Computed values

DFT (PBEsol) run on ScAuAg in P4/mmm, no. 123 finished: computed band-gap energy = 0.00 eV
RS-DDH run on Na2YScSe4 in P2/m finished: computed band-gap energy = 2.66 eV
evGW@r²SCAN run on tetrabromosilane in I-42m, no. 121, at 4 GPa finished: computed band-gap energy = 6.89 eV
hybrid DFT (HSE06) run on InGaNAs in R3m, no. 160, under biaxial strain of -2% in the (0001) plane finished: computed band-gap energy = 0.00 eV
DFT (PBEsol) run on NbV2Si6 in C222 finished: computed band-gap energy = 0.00 eV
CAM-B3LYP run on MgTl2SiSe4 in I-42m finished: computed band-gap energy = 3.52 eV
DFT (r2SCAN) run on Cs2CdZnP2 in P-6m2, no. 187 finished: computed band-gap energy = 0.51 eV
hybrid DFT (HSE06) run on GaAl4As3P2 in R3m, no. 160 finished: computed band-gap energy = 2.06 eV
hybrid DFT (HSE06) run on Ag2PbGeCl6 in R3, no. 146 finished: computed band-gap energy = 4.29 eV
PBEsol+U run on BaAu2O2 in I41/amd finished: computed band-gap energy = 1.46 eV
hybrid DFT (HSE06) run on Fe2AlSi in P4/mmm, -3.6% biaxial strain in the (100) plane finished: computed band-gap energy = 0.00 eV
HSE06+D3(BJ) run on Ge3S2Se4 in P-3m1, no. 164 finished: computed band-gap energy = 0.43 eV
r²SCANh+SOC run on Ag3AsS4 in Pmn21 finished: computed band-gap energy = 1.55 eV
HISS run on Sr2Ru2NiIrAs4 in C222, no. 21, under biaxial strain of -1.2% in the (010) plane finished: computed band-gap energy = 0.00 eV
hybrid DFT (HSE06) run on Mg4HgS2Se3 in R3m, no. 160, applied [11-20]–[0001] shear of +1.2% finished: computed band-gap energy = 1.69 eV
DFT (r2SCAN) run on CsSnTeS2 in P1, no. 1 finished: computed band-gap energy = 1.52 eV
DFT (r2SCAN) run on Au2MnGeS4 in I-4, no. 82, constrained to the Ag2MnGeS4 lattice finished: computed band-gap energy = 0.55 eV
DFT (PBEsol) run on CaCd5P4 in P-3m1, no. 164, constrained to the CaMg5P4 lattice finished: computed band-gap energy = 0.00 eV
DFT (r2SCAN) run on ZnAlInO4 in Imma, no. 74 finished: computed band-gap energy = 2.80 eV
hybrid DFT (HSE06) run on Zr2Se in P6_3/mmc, no. 194, under biaxial strain of +1% in the (11-20) plane finished: computed band-gap energy = 0.00 eV
DFT (PBEsol) run on Mg2CdZnSe4 in I-42m, no. 121, constrained to the Mg2CdZnS4 lattice finished: computed band-gap energy = 2.08 eV
HSE03 run on Ag4Zn2Ge in Cmmm, no. 65 finished: computed band-gap energy = 0.00 eV
RS-DDH run on CsKWO2F4 in Cm, no. 8, under biaxial strain of +1.5% in the (001) plane finished: computed band-gap energy = 6.90 eV
DD-RSH-CAM run on LiCuAl2Se4 in I-4 finished: computed band-gap energy = 3.69 eV
DFT (LDA) run on In2Al2P3Sb in Cm, no. 8 finished: computed band-gap energy = 0.55 eV
DFT (LDA) run on W2Ru3Ag3 in Amm2, on the lattice of W2Ru3Ir3 finished: computed band-gap energy = 0.00 eV
OFR2 run on Ti2In2N in R-3m, no. 166 finished: computed band-gap energy = 0.00 eV
DFT (LDA) run on SrAg2PbCl6 in R-3, no. 148 finished: computed band-gap energy = 3.06 eV
hybrid DFT (HSE06) run on Na2ZnPbSeS3 in Cm, no. 8 finished: computed band-gap energy = 1.22 eV
hybrid DFT (HSE06) run on Ca3Ag2Si in P4/mmm, on the lattice of Ca3Ag2Ga finished: computed band-gap energy = 0.00 eV
HISS run on LuPd2Ag in P4/mmm, on the lattice of ScPd2Ag finished: computed band-gap energy = 0.00 eV
optB86b-vdW run on LaHfNi2 in Amm2 finished: computed band-gap energy = 0.00 eV